Simulation summary

Within r2SCAN+U+rVV10, CsAgMnCl6 (#149) is found to have an E_form of -1.20 eV/atom.
Within HSE06 hybrid DFT, Ag2PdGaF6 (#2) is found to have a magnitude of the largest Pd magnetic moment within atomic spheres of 0.81 μB.
Within r2SCAN meta-GGA, V2CrRh9 (#123) (remark: metallic, and in good metals electrons carry most of the heat) is found to have a Pugh's ratio B/G of 1.62, a longitudinal acoustic velocity of 6.53 km/s, a transverse speed of sound of 3.80 km/s, a mean sound velocity vm of 4.21 km/s, a Debye temperature TD of 527 K and a minimum lattice thermal conductivity of 1.4 W m-1 K-1.
La2Pd6Sb3 (#189) was studied in r2SCAN meta-GGA, where its shear modulus G equals 27.9 GPa, its E-modulus equals 76.6 GPa, its Poisson's ratio equals 0.37, its density equals 8.88 g/cm³, its bulk modulus equals 98.1 GPa and its universal elastic anisotropy (AU) equals 0.16.
Within r2SCAN+U shifted to the HSE06 gap, CaV3O(PO4)3 (#4) is found to have an index of refraction along b at a wavelength of 589 nm of 1.80, a refractive index (589 nm, 20° from c) of 1.81 and a refractive index at 589 nm in a direction 30° from the a axis of 1.85.
Within r2SCAN meta-GGA, SrCa2RhIn (P4/mmm) is found to have a minimum Rh–In interatomic distance of 2.68 Å, a minimum Ca–Rh interatomic distance of 2.71 Å and a minimum Sr–Ca interatomic distance of 3.81 Å.
Within r2SCAN+U, Bi2ZnCrO6 (#1) is found to have a 3d orbital population per Cr atom (occupied states) of 3.9, a DOS-weighted average of E − E_VBM over occupied Cr 3d states of -3.29 eV, a 2p orbital population per O atom (occupied states) of 5.0 and a DOS-weighted average of E − E_VBM over occupied O 2p states of -3.31 eV.
Li7SbO6 (#146) was studied in r2SCAN meta-GGA, where its mean net atomic charge of Li from Bader analysis equals 0.88 e, its mean net atomic charge of Sb from Bader analysis equals 2.98 e and its mean net atomic charge of O from Bader analysis equals -1.53 e.
Within r2SCAN+rVV10, AgTeAt (#12) is found to have an average electron effective mass of 0.16 m0.
Th7Rh3 (#186) was studied in r2SCAN meta-GGA (remark: metallic, and in good metals electrons carry most of the heat), where its Pugh's ratio B/G equals 2.96, its longitudinal acoustic velocity equals 3.10 km/s, its transverse speed of sound equals 1.50 km/s, its mean sound velocity vm equals 1.68 km/s, its Debye temperature TD equals 166 K and its minimum lattice thermal conductivity equals 0.37 W m-1 K-1.
Within r2SCAN meta-GGA, Na2Cu5Si4O14 (#2) is found to have an electron DOS effective mass of 10 m0, a NC (300 K) of 8e+20 cm⁻³, an energy of the next same-spin conduction band above the lowest conduction band of 0.01 eV, an effective mass (holes) of 25 m0, a m*_DOS,h of 14 m0 and a Nv at 300 K of 1.2e+21 cm⁻³.
Within r2SCAN meta-GGA, AgV2S4 (C2/m) is found to have an electronic density of states at the Fermi level N(EF) of 0.37 per eV per atom.
Within r2SCAN meta-GGA, K6(SeO5)(SeO4) (#92) is found to have a minimum Se–O interatomic distance of 1.65 Å and a minimum K–O interatomic distance of 2.62 Å.
Cs2TiI2Cl4 (#139) was studied in r2SCAN+rVV10, where its volume per atom equals 33.3 A^3/atom.
Ba2Sr4Sb3O2 (I4/mmm) was studied in r2SCAN+rVV10, where its real part of the relative permittivity at 633 nm equals 5.6 and its imaginary permittivity ε″ at 633 nm equals 0.81.
LaAgTeS (R-3m) was studied in r2SCAN+rVV10, where its bandgap pressure coefficient αP equals 19.9 meV/GPa, its calculated band gap volume deformation potential equals -1.17 eV, its calculated volume deformation potential of the minimum direct band gap equals -0.81 eV and its bulk modulus equals 58.6 GPa.